First-principles data

Compound; Space group; Case; Method; Calculated lowest direct bandgap [eV]; measured
Cu2O; Pn-3m; -; PBEsol; 0.550; band gap = 2.1 eV (298 K)
rutile SnO₂; P4₂/mnm; -; SCAN; 1.597; band gap = 3.6 eV (tetragonal)
MgBaNa₂PNO₈; P3; uniaxial strain ε = +3.6% along [112̄0]; WC; 4.357; -
hafnium tin sulfide HfSnS₄; P3m1; under biaxial strain of +1% in the (0001) plane; PBE+D3(BJ); 1.701; -
O-form P₂O₅; -; -; PBE+D3; 5.223; -
barium zirconium titanium oxide Ba₂ZrTiO₆; P4/mmm; under biaxial strain of -1.5% in the (110) plane; PBE0; 4.524; -
Zn₂HgSeTe₂; P3m1; -3.6% biaxial strain parallel to (0001), zero out-of-plane strain; PBEsol0; 0.471; -
SiGe; Pnma; +3% uniaxial strain along [010], other dimensions held; PBE0; 1.220; -